DFT results

Compound	System	Theory	Remark	Result
amorphous In-Zn oxide (In:Zn = 1:2)	Zn atom (bonded to 4 O at 1.96 to 2.11 Å), defect-free, quenched sample 5	LAK on r2SCAN geometries	such values missed their lab check; a learned potential made the glass; the sign means little, as η is near 1	⁶⁷Zn quadrupole coupling constant (C_Q) 23.2 MHz
amorphous In-Zn oxide (In:Zn = 1:3)	Zn atom (bonded to 4 O; 3.24 Å from the defect) (the higher in coupling of 2 such) at an O vacancy with one H 2.2 Å away (charge -1; as H on metal; the missing O was bonded to 1 In and 3 Zn; the metals nearest to the vacant site are Zn at 1.6 Å, In at 1.9 Å, Zn at 2.1 Å, Zn at 2.2 Å and Zn at 3.2 Å)	LAK on r2SCAN geometries	such values missed their lab check; a learned potential made the glass; the structure isn't a minimum in HSE06; it may ionize in a larger cell; metals trap two of the electrons, and in HSE06 such forms are almost never as stable as charge +1	⁶⁷Zn quadrupole coupling constant (C_Q) -18.7 MHz
amorphous InGaZnO4 (cooled at 3 K/ps)	Zn atom (bonded to 5 O; 3.30 Å from the defect) at interstitial H (charge -1; as a hydroxyl; nearest metals Ga at 2.4 Å, Ga at 2.4 Å, Zn at 2.6 Å, Ga at 3.2 Å and Ga at 3.3 Å)	LAK on r2SCAN geometries	such values missed their lab check; a learned potential made the glass; it may ionize in a larger cell; metals trap two of the electrons, and in HSE06 such forms are almost never as stable as charge +1	⁶⁷Zn quadrupole coupling constant (C_Q) 13.7 MHz
In-Zn-O in the amorphous phase (In:Zn at. ratio 1:5)	Zn atom (bonded to 4 O; 3.77 Å from the defect) at interstitial H (charge -1; as H on metal; nearest metals Zn at 1.7 Å, Zn at 1.7 Å, Zn at 2.1 Å, Zn at 2.6 Å and In at 3.1 Å)	LAK on r2SCAN geometries	such values missed their lab check; a learned potential made the glass; usually not the lowest form at this charge	⁶⁷Zn quadrupole coupling constant (C_Q) 22.8 MHz
In-Zn-O in the amorphous phase (In:Zn at. ratio 2:1)	Zn atom (bonded to 4 O; 3.92 Å from the defect) at an O vacancy holding one H (charge -1; as H on metal; the missing O was bonded to 2 In and 1 Zn; nearest metals In at 1.4 Å, In at 2.0 Å, Zn at 3.1 Å, Zn at 3.2 Å and In at 3.7 Å)	HSE06 on r2SCAN geometries	such values missed their lab check; a learned potential made the glass; metals trap two of the electrons, and in HSE06 such forms are almost never as stable as charge +1; includes a lasting rearrangement of the glass	⁶⁷Zn quadrupole coupling constant (C_Q) -20.2 MHz
Ga-Zn-O in the amorphous phase (Ga:Zn at. ratio 5:1)	Zn atom (bonded to 5 O; to 6 O without the defect; 3.14 Å from the defect) at interstitial H (charge -1; as a hydroxyl; nearest metals Ga at 2.3 Å, Ga at 2.4 Å, Ga at 2.6 Å, Ga at 2.7 Å and Zn at 3.1 Å)	LAK on r2SCAN geometries	such values missed their lab check; a learned potential made the glass; metals trap two of the electrons	⁶⁷Zn quadrupole coupling constant (C_Q) -13.5 MHz
amorphous In-Zn oxide (In:Zn = 1:1)	Zn atom (bonded to 4 O; 3.71 Å from the defect) at interstitial H (charge +1; as a hydroxyl; nearest metals In at 2.6 Å, In at 2.7 Å, In at 2.7 Å, In at 2.8 Å and In at 2.9 Å)	HSE06 on r2SCAN geometries	such values missed their lab check; a learned potential made the glass	⁶⁷Zn quadrupole coupling constant (C_Q) 15.7 MHz
Ga-Zn-O in the amorphous phase (Ga:Zn at. ratio 1:5)	Zn atom (bonded to 4 O; 3.84 Å from the defect) at an O vacancy with one H 2.1 Å away (charge -1; as H on metal; the missing O was bonded to 1 Ga and 2 Zn; the metals nearest to the vacant site are Ga at 1.4 Å, Zn at 1.7 Å, Zn at 1.7 Å, Zn at 2.9 Å and Ga at 3.2 Å)	HSE06 on r2SCAN geometries	such values missed their lab check; a learned potential made the glass; metals trap two of the electrons, and in HSE06 such forms are almost never as stable as charge +1; the sign means little, as η is near 1	⁶⁷Zn quadrupole coupling constant (C_Q) 27.2 MHz
amorphous multicomponent oxide with In, Ga and Zn cations in a mole ratio of 1:1:4	Zn atom (bonded to 4 O; 2.81 Å from the defect) at an O vacancy holding one H (charge +1; as H on metal; the missing O was bonded to 1 Ga and 2 Zn; nearest metals Ga at 1.8 Å, Zn at 2.1 Å, Zn at 2.8 Å, Zn at 3.2 Å and Zn at 3.3 Å)	DFT (r2SCAN)	such values missed their lab check; a learned potential made the glass	⁶⁷Zn quadrupole coupling constant (C_Q) -31.9 MHz; η (EFG) 0.76
amorphous multicomponent oxide with In, Ga and Zn cations in a mole ratio of 2:1:3	Zn atom (bonded to 4 O; 2.52 Å from the defect) at an O vacancy holding one H (charge +1; as H on metal; the missing O was bonded to 2 In and 2 Zn; nearest metals Zn at 2.0 Å, In at 2.1 Å, In at 2.4 Å, Zn at 2.5 Å and Zn at 3.5 Å)	HSE06 on r2SCAN geometries	such values missed their lab check; a learned potential made the glass	⁶⁷Zn quadrupole coupling constant (C_Q) 28.0 MHz
amorphous multicomponent oxide with In, Ga and Zn cations in a mole ratio of 1:4:1	Zn atom (bonded to 5 O at 2.02 to 2.16 Å), defect-free quenched configuration #7	r2SCAN with semicore states	such values missed their lab check; a learned potential made the glass	⁶⁷Zn quadrupole coupling constant (C_Q) 23.1 MHz
amorphous multicomponent oxide with In, Ga and Zn cations in a mole ratio of 1:1:2	Zn atom (bonded to 4 O; 3.23 Å from the defect) at an O vacancy with one H 3.4 Å away (charge -1; as H on metal; the missing O was bonded to 1 Ga and 3 Zn; the metals nearest to the vacant site are Zn at 1.5 Å, Ga at 1.6 Å, Zn at 2.8 Å, Zn at 3.3 Å and Zn at 3.4 Å)	HSE06 on r2SCAN geometries	such values missed their lab check; a learned potential made the glass; metals trap two of the electrons, and in HSE06 such forms are almost never as stable as charge +1; the sign means little, as η is near 1	⁶⁷Zn quadrupole coupling constant (C_Q) 18.4 MHz
amorphous multicomponent oxide with In, Ga and Zn cations in a mole ratio of 2:3:1	Zn atom (bonded to 5 O; 3.92 Å from the defect) at an O vacancy (charge +2; the missing O was bonded to 2 In and 2 Zn; nearest metals In at 1.8 Å, Zn at 2.0 Å, Zn at 2.3 Å, In at 3.0 Å and Ga at 3.3 Å)	DFT (r2SCAN)	such values missed their lab check; a learned potential made the glass	⁶⁷Zn quadrupole coupling constant (C_Q) 20.5 MHz; η (EFG) 0.77
amorphous multicomponent oxide with In, Ga and Zn cations in a mole ratio of 1:3:6	Zn atom (bonded to 4 O and 1 H; to 4 O without the defect; 1.84 Å from the defect) at interstitial H (charge -1; as H on metal; nearest metals Zn at 1.6 Å, Zn at 1.8 Å, Zn at 2.6 Å, Ga at 2.9 Å and Ga at 3.4 Å)	DFT (r2SCAN)	such values missed their lab check; a learned potential made the glass; usually not the lowest form at this charge; includes a lasting rearrangement of the glass	⁶⁷Zn quadrupole coupling constant (C_Q) 31.0 MHz; η (EFG) 0.03
Ga-Zn-O in the amorphous phase (Ga:Zn at. ratio 1:2)	Zn atom (bonded to 4 O; 2.66 Å from the defect) at interstitial H (charge +1; as a hydroxyl; nearest metals Zn at 2.4 Å, Ga at 2.4 Å, Zn at 2.5 Å, Zn at 2.7 Å and Ga at 2.9 Å)	LAK on r2SCAN geometries	such values missed their lab check; a learned potential made the glass	⁶⁷Zn quadrupole coupling constant (C_Q) 25.1 MHz
Ga-Zn-O in the amorphous phase (Ga:Zn at. ratio 1:1)	Zn atom (bonded to 4 O and 1 H; to 4 O without the defect; 1.46 Å from the defect) at an O vacancy holding one H (charge -1; as H on metal; the missing O was bonded to 1 Ga and 2 Zn; nearest metals Zn at 1.5 Å, Zn at 2.1 Å, Ga at 2.7 Å, Ga at 2.9 Å and Ga at 3.4 Å)	LAK on r2SCAN geometries	such values missed their lab check; a learned potential made the glass; metals trap two of the electrons	⁶⁷Zn quadrupole coupling constant (C_Q) 39.1 MHz
amorphous In-Ga-Zn oxide (In:Ga:Zn = 3:1:1)	Zn atom (bonded to 4 O at 1.87 to 2.05 Å), defect-free, quenched sample 7	LAK on r2SCAN geometries	such values missed their lab check; a learned potential made the glass	⁶⁷Zn quadrupole coupling constant (C_Q) -27.2 MHz
amorphous In-Ga-Zn oxide (In:Ga:Zn = 5:1:6)	Zn atom (bonded to 5 O; 3.96 Å from the defect) at an O vacancy (charge 0; the missing O was bonded to 4 Zn; nearest metals Zn at 1.6 Å, Zn at 1.6 Å, Zn at 1.7 Å, Zn at 2.1 Å and Ga at 3.5 Å)	DFT (r2SCAN)	such values missed their lab check; a learned potential made the glass	⁶⁷Zn quadrupole coupling constant (C_Q) 19.1 MHz; η (EFG) 0.80
amorphous multicomponent oxide with In, Ga and Zn cations in a mole ratio of 4:2:3	Zn atom (bonded to 4 O; 3.87 Å from the defect) at an O vacancy holding one H (charge -1; as H on metal; the missing O was bonded to 2 In and 2 Zn; nearest metals In at 1.7 Å, In at 2.1 Å, Zn at 2.3 Å, Zn at 2.3 Å and In at 3.2 Å)	HSE06 on r2SCAN geometries	such values missed their lab check; a learned potential made the glass; metals trap two of the electrons, and in HSE06 such forms are almost never as stable as charge +1	⁶⁷Zn quadrupole coupling constant (C_Q) 23.5 MHz
Ga-Zn-O in the amorphous phase (Ga:Zn at. ratio 2:1)	Zn atom (bonded to 4 O; to 5 O without the defect; 2.36 Å from the defect) at an O vacancy holding one H (charge +1; as H on metal; the missing O was bonded to 2 Ga and 2 Zn; nearest metals Ga at 2.2 Å, Zn at 2.4 Å, Ga at 2.4 Å, Zn at 2.6 Å and Ga at 3.5 Å)	HSE06 on r2SCAN geometries	such values missed their lab check; a learned potential made the glass	⁶⁷Zn quadrupole coupling constant (C_Q) -24.5 MHz
amorphous multicomponent oxide with In, Ga and Zn cations in a mole ratio of 3:2:1	Zn atom (bonded to 4 O; 2.69 Å from the defect) at an O vacancy (charge +2; the missing O was bonded to 1 In, 1 Ga and 1 Zn; nearest metals In at 2.2 Å, Ga at 2.5 Å, Zn at 2.7 Å, Zn at 2.7 Å and In at 3.5 Å)	HSE06 on r2SCAN geometries	such values missed their lab check; a learned potential made the glass	⁶⁷Zn quadrupole coupling constant (C_Q) -18.7 MHz
amorphous multicomponent oxide with In, Ga and Zn cations in a mole ratio of 2:1:2	Zn atom (bonded to 5 O; to 4 O without the defect; 2.69 Å from the defect) at interstitial H (charge -1; as a hydroxyl; nearest metals In at 2.7 Å, Zn at 2.7 Å, Zn at 2.7 Å, Ga at 2.9 Å and Zn at 3.0 Å)	DFT (r2SCAN)	such values missed their lab check; a learned potential made the glass; metals trap two of the electrons, and in HSE06 such forms are almost never as stable as charge +1; includes a lasting rearrangement of the glass	⁶⁷Zn quadrupole coupling constant (C_Q) -18.2 MHz; η (EFG) 0.54
amorphous In-Ga-Zn oxide (In:Ga:Zn = 5:1:3)	Zn atom (bonded to 4 O at 1.89 to 2.15 Å), defect-free, quenched sample 6	r2SCAN with semicore states	such values missed their lab check; a learned potential made the glass	⁶⁷Zn quadrupole coupling constant (C_Q) -25.8 MHz